{"compound": "Hg2GeSiP4", "space_group": "I-4", "method": "r2SCAN", "shear modulus G [GPa]": 43, "modulus of elasticity in tension [GPa]": 109}
{"compound": "CdSb2O6 (201) surface", "space_group": "P4_2/mnm", "method": "r2SCAN", "surface formation energy [J m⁻²]": 1.16}